tetragonal intermetallic FePtPdCu (I4̄m2); r2SCAN; a: 3.952 angstrom; unit cell dimension c: 6.958 angstrom
tetragonal GeSiTi₂V₂ (P4mm), molybdenum on the vanadium site (Mo_{V}), on 1 of 8 sublattice sites; PBEsol; substitution energy E_sub: 0.20 eV
6R-TaS2 (R3m), F substituting for S (site 4 of 4), 1 in 16; r2SCAN+D3(BJ); a: 3.333 angstrom; unit cell dimension c: 35.97 angstrom; mean distance between the dopant and its 3 nearest neighbours: 2.305 angstrom; change in average atomic volume: -0.005 %
tetragonal Hf₄TaN₄ (hafnium tantalum nitride) (I4/m), (001) face, 9.1 Å slab; r2SCAN; surface energy per unit area: 1.77 J/m^2
CaC2-type C₂Y, selenium on the carbon site (Se_{C}), on 1 of 16 sublattice sites; HSE06; density of states within about 0.4 eV of the Fermi energy: 0.196 states/eV per atom
monoclinic BiGdO₂S (Cm); MACE-MPA-0 (machine-learned potential); elastic Debye temperature θD: 203.3 K
tetragonal intermetallic Co₃Pt (I4/mmm), neutral platinum vacancy (V_{Pt}), supercell size: 32 atoms, chemical potential limit: Co-rich; MACE-MPA-0 (machine-learned potential); formation enthalpy: 2.08 eV
SiCN2 (Pmn21); r2SCAN; electron effective mass: 0.59 m_0
Sn2O3 (C2/m); rVV10; atomic volume: 16.1 Å3/atom
tetragonal AgCuTl₂Cl₆ (silver copper thallium chloride) (I4/mmm), neutral chlorine vacancy (V_{Cl}) (site 2 of 2), supercell of 30 atoms; BLYP; density of states within about 0.4 eV of the Fermi energy: 0.313 states/eV per atom
NbCo3, (0001) film, about 14 Å thick, with Ir for the outermost Co; LDA; work function Φ: 5.21 eV
(100) tetragonal CaPPd₂Si surface (I4mm), 6.2 Å slab; HSE06; density of states within about 0.2 eV of the Fermi energy: 0.366 states/eV per atom
Pd2In3 (P-3m1), Fe substituting for Pd, 1 in 12; r2SCAN+rVV10 (remark: doubtful); density of states within about 0.4 eV of the Fermi energy: 0.321 states/eV per atom
trigonal HgBiAs (mercury bismuth arsenide) (P3m1), neutral mercury vacancy (V_{Hg}), 27 atoms per supercell, pure elements as reference; PBEsol; formation enthalpy: 0.30 eV
trigonal intermetallic CaZnIn (P31m), silver on the zinc site (Ag_{Zn}), on 1 of 9 sublattice sites; BEEF-vdW (remark: doubtful: it includes the strain energy of another functional's geometry); substitution energy E_sub: 0.03 eV
CoNiInSb (Pmma), neutral Co-on-In antisite, 32-atom cell; PBEsol; mean radial shift ⟨Δr⟩ of the defect's first neighbours (negative if inward): -0.167 angstrom; maximum change in position of a host atom: 0.183 angstrom
orthorhombic Sr₂CaP₄ (strontium calcium phosphide) (Fdd2); PBEsol; atomic volume: 24.1 Å3/atom
monoclinic Sr₂SnS₃ (strontium tin sulfide) (C2/c), (100) face, 12.6 Å slab; HSE06; ionization potential (IP): 3.20 eV
SrYF5 (C2/c), Cl substituting for F (2-fold site), 1 in 20; r2SCAN; substitution energy E_sub: 2.95 eV
rhombohedral Nb₂VWC₃ (niobium vanadium tungsten carbide) (R3m), neutral niobium vacancy (Vac_{Nb}) (3-fold site), 28 atoms per supercell, pure elements as reference; PBEsol; formation enthalpy: 3.52 eV
(110) tetragonal intermetallic VNi surface (P4/mmm), 7.0 Å slab; HSE06 (remark: doubtful: it includes the strain energy of another functional's geometry); surface energy per unit area: 2.88 J/m^2
intermetallic MoAl, (100) thin film, ~8 Å thick, outermost Al replaced by Pt; HSE06; calculated band gap Eg: 0.00 eV
(112̄0) rhombohedral intermetallic NiAgCu₅ surface (R3m), 3.9 Å slab; r2SCAN; magnetic moment per atom: 0.10 μB/atom
(110) cubic intermetallic MgInBi surface (F4̄3m), 5.0 Å slab; HSEsol; calculated band gap Eg: 0.15 eV
Mn2Zn5 (C2/c), (100) surface, 11.7 Å film; r2SCAN (remark: not the ground state); work function Φ: 4.32 eV
C14 Cr₂Ti, palladium on the chromium site (Pd_{Cr}) (6-fold site), on 1 of 24 sublattice sites; r2SCAN; a: 4.812 angstrom; unit cell dimension c: 7.988 angstrom; mean distance between the dopant and its 6 nearest neighbours: 2.507 angstrom; change in average atomic volume: 0.830 %
(110) tetragonal intermetallic Ca₅RhPd₄ surface (P4/mmm), 9.9 Å slab; MVS; work function Φ: 3.06 eV
tetragonal Al₅PSb₄ (I4̄), neutral antimony vacancy (V_{Sb}), supercell of 40 atoms; r2SCAN; mean radial shift ⟨Δr⟩ of the defect's first neighbours (negative if inward): -0.270 angstrom; maximum change in position of a host atom: 0.980 angstrom
(110) tetragonal intermetallic WNi₂Cu surface (P4/mmm), 3.8 Å slab; r2SCAN; mean NN distance: 2.420 angstrom; film thickness (nucleus to nucleus): 1.836 angstrom; closest atom–atom distance: 2.405 angstrom
monoclinic InGa₃As₄ (indium gallium arsenide) (Pm), neutral indium self-interstitial (Inᵢ), 32 atoms per supercell, pure elements as reference; HSE06 (remark: doubtful: it includes the strain energy of another functional's geometry); formation enthalpy: 3.13 eV
tetragonal Y₂ZrP₃ (yttrium zirconium phosphide) (I4/mmm), (100) face, 5.8 Å slab; PBEsol; work function Φ: 3.80 eV
(001) triclinic intermetallic Ag₈Cu surface (P1̄), 12.2 Å slab; optB88-vdW; calculated band gap Eg: 0.00 eV